ScHgGe in F-43m
functional: vdW-DF-cx
near-Fermi-level density of states (DOS, window half-width ≈ 0.2 eV): 0.718 states/eV per atom
average Fermi velocity: 4.385 10⁵ m/s